Task: estimate the r2SCAN on HSE06 geometries result for zirconium on the aluminum site (Zr_Al) in AlN (charge -1, spin 1, about C3v symmetry, nucleus: Al with 4 N at 1.86 to 1.93 Å, 2.84 Å from the atom with the most spin, mean of 3 alike) (remark: the isotropic part lacks core polarization).
Answer: isotropic ²⁷Al hyperfine coupling a 1.94 MHz and axial ²⁷Al hyperfine coupling b (A∥ = a + 2b) 0.73 MHz

Q: What does HSE06 give for Ir on Al's site in alpha-Al2O3 (R-3c) (charge -2, spin 1, about C3 symmetry, nucleus: Al with 6 O at 1.81 to 2.08 Å, 2.76 Å from the atom with the most spin, mean of 3 alike) (remark: this charge is never the stable one; the isotropic part lacks core polarization)?
A: The isotropic ²⁷Al hyperfine coupling a is -2.59 MHz and the axial ²⁷Al hyperfine coupling b (A∥ = a + 2b) is 0.80 MHz.